First-principles data

* Nb$_{2}$TiPtS$_{8}$ (P3m1), neutral antisite platinum on the sulfur sublattice (site 5 of 8), pure-element reservoirs, 36-atom supercell: PET-OMAD-S (machine-learned potential) (remark: doubtful: it includes the strain energy of another functional's geometry) defect formation enthalpy ΔH$_{f}$ 2.28 eV
* Tl$_{6}$SBr$_{4}$ (P4/mnc), neutral bromine vacancy defect, pure-element reservoirs, 44-atom supercell: SevenNet-0 (machine-learned potential) defect formation enthalpy ΔH$_{f}$ 1.74 eV
* VTi$_{2}$ZrN$_{4}$ (F222), neutral titanium vacancy defect (site 2 of 2), pure-element reservoirs, 32-atom supercell: r2SCAN+rVV10 defect formation enthalpy ΔH$_{f}$ 3.03 eV
* MoBr$_{4}$ (C2/m), neutral molybdenum vacancy defect, 30-atom supercell, Mo-rich conditions: r2SCAN (remark: doubtful: it includes the strain energy of another functional's geometry) defect formation enthalpy ΔH$_{f}$ 3.48 eV
* Bi$_{3}$Ba$_{5}$O (Fmmm), neutral bismuth vacancy defect (site 3 of 3), pure-element reservoirs, 36-atom supercell: PBEsol defect formation enthalpy ΔH$_{f}$ 1.69 eV
* Au3Ag12In (P4/mmm), neutral In-on-Ag antisite (site 4 of 5), 32-atom cell, from the pure elements: PBEsol defect formation enthalpy ΔH$_{f}$ -0.35 eV
* MoPd6Al (P4/mmm), neutral Mo vacancy, 32-atom cell, from the pure elements: HSE06 (remark: doubtful: it includes the strain energy of another functional's geometry) defect formation enthalpy ΔH$_{f}$ 0.28 eV
* ordered Sn$_{0.5}$Ge$_{0.5}$Se$_{2}$ (P$\bar{4}$2c), neutral germanium vacancy defect, pure-element reservoirs, 24-atom supercell: r2SCAN+D3(BJ) (remark: doubtful: it includes the strain energy of another functional's geometry) defect formation enthalpy ΔH$_{f}$ 1.56 eV
* CuZrSi$_{2}$ (P4/nmm), neutral antisite silicon on the copper sublattice, pure-element reservoirs, 32-atom supercell: r2SCAN defect formation enthalpy ΔH$_{f}$ 0.18 eV
* Rh$_{8}$Sr$_{3}$B$_{6}$ (Fmmm), neutral rhodium vacancy defect (site 3 of 3), pure-element reservoirs, 34-atom supercell: r2SCAN defect formation enthalpy ΔH$_{f}$ 2.82 eV
* AlHf$_{4}$C$_{2}$Te (P$\bar{6}$m2), neutral antisite hafnium on the aluminum sublattice, pure-element reservoirs, 32-atom supercell: BLYP (remark: doubtful: it includes the strain energy of another functional's geometry) defect formation enthalpy ΔH$_{f}$ 1.97 eV
* NiSrH$_{6}$ (R$\bar{3}$m), neutral strontium vacancy defect, pure-element reservoirs, 32-atom supercell: LDA defect formation enthalpy ΔH$_{f}$ 8.25 eV